First-principles data

At the rev-vdW-DF2 level, the Langmuir–Hinshelwood step N2H4* + I* → NH2NH* + HI* on the (110) surface of Mo precovered with 5.3 I per nm² (1.12 nm² cell) (remark: this method missed its lab check on clean surfaces' barriers; the barrier may be too high, as the path starts above the reactants' lowest state) shows an Ea,rev (from separately adsorbed products) of 0.94 eV and a transition-state destabilisation relative to the clean surface, both energies referenced to the gas (positive = less stable) of 1.01 eV.